Computed values

compound	symmetry	functional	energy of formation [eV/atom]
Li₂HgBr₄	I4̄, No. 82	PET-OMat-S (machine-learned potential)	-1.21